Simulation summary

Formula, Symmetry, System, Theory, Remark, Result
Zr2Ta2MoC5, Imm2, "(010) surface plane, 6.8 Å thick film", r²SCAN+rVV10, -, density of states within about 0.2 eV of the Fermi level 0.312 states/eV per atom
hexagonal close-packed tin, -, "(11-20) surface plane, 11.8 Å thick film", WC, doubtful, density of states within about 0.2 eV of the Fermi level 0.593 states/eV per atom
VMo6, R-3m, -, SCAN+rVV10, -, density of states within about 0.2 eV of the Fermi level 0.489 states/eV per atom
Ti2CoIn, C2/m, "(100) surface, 18.5 Å film", DFT (LDA), -, density of states within about 0.2 eV of the Fermi level 0.881 states/eV per atom
Pd2B, Pnnm, "(010) surface plane, 7.6 Å thick film", DFT (PBEsol), doubtful, density of states within about 0.2 eV of the Fermi level 0.297 states/eV per atom
Sc3BiTe2, Immm, "(001) surface plane, 12.4 Å thick film", optB86b-vdW, -, density of states within about 0.2 eV of the Fermi level 0.863 states/eV per atom
Mn6Ge2P, P-62m, "(10-10) surface plane, 21.9 Å thick film", hybrid DFT (HSE06), -, density of states within about 0.2 eV of the Fermi level 0.416 states/eV per atom; spin polarisation near the Fermi level -21.56 %; largest spin moment on one atom 4.018 μB
RuCo2Ni2, C2/m, "(100) surface plane, 10.8 Å thick film", optPBE-vdW, -, density of states within about 0.2 eV of the Fermi level 1.594 states/eV per atom; spin polarisation near the Fermi level -26.35 %; largest spin moment on one atom 1.545 μB
Rh2Pd3, R-3m, "(10-11) surface plane, 9.4 Å thick film", mBEEF, -, density of states within about 0.2 eV of the Fermi level 1.499 states/eV per atom
TiNiGe2, P4/nmm, "(100) surface plane, 11.0 Å thick film", r²SCAN+rVV10, -, density of states within about 0.2 eV of the Fermi level 0.693 states/eV per atom
ruthenium monoboride (RuB), Immm, "(100) surface plane, 7.2 Å thick film", r²SCAN+SOC, -, density of states within about 0.2 eV of the Fermi level 0.580 states/eV per atom
La2PdGa10, I4/mmm, "(101) surface plane, 4.3 Å thick film", DFT (r2SCAN), -, density of states within about 0.2 eV of the Fermi level 0.391 states/eV per atom
ordered Sr0.5Ca0.5Ag, P4/mmm, "(110) surface plane, 8.0 Å thick film", DFT (r2SCAN), doubtful, density of states within about 0.2 eV of the Fermi level 0.793 states/eV per atom
HfIrGe, P6_3mc, "(11-20) surface plane, 10.6 Å thick film", DFT (r2SCAN), "doubtful: the cells may differ in a second way, such as a distortion that only some of them made, so their differences needn't come from the stated change", density of states within about 0.2 eV of the Fermi level 0.269 states/eV per atom
TiV5W6, Immm, "(001) surface plane, 13.0 Å thick film", DFT (PBEsol), -, density of states within about 0.2 eV of the Fermi level 0.982 states/eV per atom
InAl8, I4/mmm, "(100) surface, 4.4 Å film", DFT (r2SCAN), -, density of states within about 0.2 eV of the Fermi level 0.524 states/eV per atom
Ir8Co, I4/mmm, "(100) surface plane, 8.0 Å thick film", r²SCAN+rVV10, -, density of states within about 0.2 eV of the Fermi level 1.101 states/eV per atom; spin polarisation near the Fermi level -3.28 %; largest spin moment on one atom 1.968 μB
TaCo, P6_3/mmc, "(10-10) surface plane, 4.3 Å thick film", DFT (PBEsol), -, density of states within about 0.2 eV of the Fermi level 1.481 states/eV per atom; spin polarisation near the Fermi level -0.10 %; largest spin moment on one atom 0.737 μB
Y4Ga2N, -, "(001) thin film, ≈15-Å-thick layer, indices in the ordered crystal's lattice basis", hybrid DFT (HSE06), -, density of states within about 0.2 eV of the Fermi level 0.431 states/eV per atom
NaSmSe2, R-3m, "(11-20) surface plane, 4.2 Å thick film", DFT (PBEsol), -, density of states within about 0.2 eV of the Fermi level 2.091 states/eV per atom; spin polarisation near the Fermi level 99.97 %; largest spin moment on one atom 5.310 μB
Pt6Ni5P, Immm, "(010) surface plane, 10.4 Å thick film", DFT (PBEsol), -, density of states within about 0.2 eV of the Fermi level 1.449 states/eV per atom; spin polarisation near the Fermi level -55.06 %; largest spin moment on one atom 0.798 μB
Au3Zn, P-6m2, -, DFT (PBEsol), -, density of states within about 0.2 eV of the Fermi level 0.306 states/eV per atom; mean Fermi velocity 9.726 10⁵ m/s; shear modulus (Hill average) 27.68 GPa; Young's modulus (Hill average) 78.39 GPa; elastic constant C11 177.2 GPa; elastic constant C12 143.3 GPa
BaPt3, R-3m, "(11-20) surface, 9.1 Å film", DFT (PBEsol), -, density of states within about 0.2 eV of the Fermi level 0.762 states/eV per atom
ScAlGe, Cmcm, "(100) surface plane, 5.9 Å thick film", hybrid DFT (HSE06), doubtful, density of states within about 0.2 eV of the Fermi level 0.340 states/eV per atom
CaTi2Ir2, I4/mmm, "(100) surface plane, 4.2 Å thick film", DFT (PBEsol), -, density of states within about 0.2 eV of the Fermi level 1.117 states/eV per atom
V2Se3, Cm, "(010) surface plane, 15.5 Å thick film", DFT (PBEsol), -, density of states within about 0.2 eV of the Fermi level 0.512 states/eV per atom; spin polarisation near the Fermi level -3.77 %; largest spin moment on one atom 0.910 μB
Ta2NbRu2Cu, -, "(110) thin film, ~8 Å thick", hybrid DFT (HSE06), -, density of states within about 0.2 eV of the Fermi level 0.469 states/eV per atom
Co2PtSi2, P4/mbm, -, hybrid DFT (HSE06), -, density of states within about 0.2 eV of the Fermi level 0.411 states/eV per atom
BaAuNiSn2, P4/nmm, "(100) surface plane, 9.4 Å thick film", r²SCAN+rVV10, doubtful, density of states within about 0.2 eV of the Fermi level 0.703 states/eV per atom
MgMn2Rh3, P4/mmm, "(101) surface, 11.4 Å film", DFT (PBEsol), -, density of states within about 0.2 eV of the Fermi level 0.858 states/eV per atom; spin polarisation near the Fermi level 53.34 %; largest spin moment on one atom 3.925 μB
YRu2GeSi, I4mm, "(100) surface plane, 4.2 Å thick film", optB88-vdW, -, density of states within about 0.2 eV of the Fermi level 0.894 states/eV per atom
La2Ir2Ni, Immm, -, DFT (LDA), -, density of states within about 0.2 eV of the Fermi level 0.511 states/eV per atom